Calculated properties

Formula, Space group, Case, experiment, Theory, Result
L10 NiFe, P4/mmm, +0.75% biaxial strain in the (001) plane, "unstrained NiFe (tetrataenite, P4/mmm): density = 8.28 g/cm³; unstrained NiFe (tetrataenite, tetraauricupride type, P4/mmm): a = 2.533, c = 3.582 Å (primitive tetragonal cell, Z=1)", PBEsol, lattice constant a 2.502 Å; lattice constant c 3.504 Å; density 8.672 g/cm³; mean distance to the nearest neighbour 2.490 Å; shortest distance from Ni to its first shell of neighbours 2.490 Å; longest distance from Ni to its first shell of neighbours 2.502 Å
NiB3C, P21/c, -, -, PBE, lattice constant a 5.846 Å; lattice constant b 5.234 Å; lattice constant c 5.673 Å; β of the conventional cell 115.6 °
HfZrCN, R3m, -, -, PBEsol, lattice constant a 3.241 Å; lattice constant c 15.89 Å; density 10.20 g/cm³; mean distance to the nearest neighbour 2.281 Å; shortest distance from Hf to its first shell of neighbours 2.271 Å; longest distance from Hf to its first shell of neighbours 2.281 Å
SrMnCO2, Pmmm, -, -, PBEsol, lattice constant a 3.691 Å; lattice constant b 3.876 Å; lattice constant c 3.953 Å; density 5.477 g/cm³; mean distance to the nearest neighbour 2.056 Å; shortest distance from O to its first shell of neighbours 1.938 Å
lithium copper oxide (Li₃CuO₃), "P4₂/mnm, no. 136", -1.5% biaxial strain in the (001) plane, "unstrained Li3CuO3 (Li3AuO3 type, P42/mnm): a = 8.71, c = 3.58 Å (powder, X-ray diffraction), density = 3.17 g/cm³ (powder)", PBE, lattice constant a 8.639 Å; lattice constant c 3.662 Å; density 3.217 g/cm³; mean distance to the nearest neighbour 1.876 Å; shortest distance from Cu to its first shell of neighbours 1.838 Å; longest distance from Cu to its first shell of neighbours 1.885 Å
InGaSeTe, P-6m2, +0.5% biaxial strain in the (0001) plane, -, PBE+D3(BJ), lattice constant a 4.065 Å; lattice constant c 16.64 Å; density 5.454 g/cm³; mean distance to the nearest neighbour 2.649 Å; shortest distance from Se to its first shell of neighbours 2.567 Å; longest distance from Se to its first shell of neighbours 2.567 Å
AlVAs₂I₂, "Amm2, no. 38", +1.5% uniaxial strain along [100], -, PBE+D3(BJ), lattice constant a 12.37 Å; lattice constant b 3.835 Å; lattice constant c 6.442 Å; density 5.232 g/cm³; mean distance to the nearest neighbour 2.677 Å; shortest distance from Al to its first shell of neighbours 2.547 Å
calcium vanadium iron oxide (Ca₆V₃FeO₁₂), "R32, no. 155", -, -, PBE+U, lattice constant a 9.327 Å; lattice constant c 10.73 Å
RhHgPb4, I422, -, -, PBE, lattice constant a 7.376 Å; lattice constant c 5.769 Å; density 11.98 g/cm³; mean distance to the nearest neighbour 3.049 Å
platinum diarsenide, "Pa3̄, no. 205", -, "a = 5.94 Å (sperrylite, pyrite type, X-ray diffraction), density = 10.79 g/cm³ (300 K)", PBE, lattice constant a 6.059 Å; density 10.30 g/cm³; mean distance to the nearest neighbour 2.477 Å
strontium hafnium niobium oxide (Sr₂HfNbO₆), "P4/mmm, no. 123", +1.5% uniaxial strain along [110], -, LDA, lattice constant a 5.729 Å; lattice constant c 4.015 Å; density 6.838 g/cm³; mean distance to the nearest neighbour 2.169 Å; shortest distance from Sr to its first shell of neighbours 2.839 Å; longest distance from Sr to its first shell of neighbours 2.865 Å
NiPt, R-3m, -, -, PBE, lattice constant a 2.703 Å; lattice constant c 25.80 Å; density 15.49 g/cm³; mean distance to the nearest neighbour 2.544 Å